First-principles data

When Fe$_{3}$Si (triiron silicide) [Fm$\bar{3}$m] is calculated with r2SCAN, the cohesive energy (E$_{c}$) is 4.87 eV per atom.
We ran r²SCAN+rVV10 on rock-salt CsF [Fm-3m] and found that its cohesive energy (E$_{c}$) is 3.75 eV per atom. In experiments on it, the cohesive energy is 711 kJ/mol (heats of formation).
We ran r2SCAN on RbCuZrS$_{3}$ [Cmcm] and found that its cohesive energy (E$_{c}$) is 4.69 eV per atom.
When BaY$_{2}$CuO$_{5}$ (Y211) [Pnma] is calculated with r²SCAN+rVV10, the cohesive energy (E$_{c}$) is 6.31 eV per atom.
We ran r2SCAN on alpha-tin monoxide [P4/nmm] and found that its cohesive energy (E$_{c}$) is 4.38 eV per atom. In the lab, SnO (P4/nmm) shows a cohesive energy of 837.1 kJ/mol (atomisation enthalpy at 298 K).
When Cr$_{5}$Si$_{3}$ [I4/mcm] is calculated with r²SCAN+rVV10, the cohesive energy (E$_{c}$) is 4.36 eV per atom.
We ran r2SCAN on Yb2Ti2O7 [Fd-3m] and found that its cohesive energy (E$_{c}$) is 6.47 eV per atom.
We ran r2SCAN on YbP [Fm-3m] and found that its cohesive energy (E$_{c}$) is 4.17 eV per atom.
When K$_{2}$Si$_{4}$O$_{9}$ (potassium tetrasilicate) [P6$_{3}$/m] is calculated with r²SCAN+rVV10, the cohesive energy (E$_{c}$) is 6.03 eV per atom.
We ran r2SCAN on rutile-type osmium dioxide and found that its cohesive energy (E$_{c}$) is 5.61 eV per atom. Experimentally, it has a cohesive energy of 5.47 eV per atom (heats of formation).
We ran r2SCAN on RbCaF$_{3}$ (rubidium calcium fluoride) [Pm$\bar{3}$m] and found that its cohesive energy (E$_{c}$) is 4.80 eV per atom.
When YAlO3 [Pnma] is calculated with r²SCAN+rVV10, the cohesive energy (E$_{c}$) is 7.04 eV per atom.
When TiBr$_{2}$ (titanium dibromide) [P$\bar{3}$m1] (cell and atomic positions from r²SCAN+U+rVV10) is calculated with RPA, the cohesive energy (E$_{c}$) is 3.59 eV per atom.
When nichromite (nickel chromite) is calculated with r2SCAN, the cohesive energy (E$_{c}$) is 5.32 eV per atom.
We ran r²SCAN+rVV10 on NbNi$_{3}$ [Pmmn] and found that its cohesive energy (E$_{c}$) is 5.66 eV per atom.
When Li2MoO4 [R-3] is calculated with r2SCAN, the cohesive energy (E$_{c}$) is 5.20 eV per atom.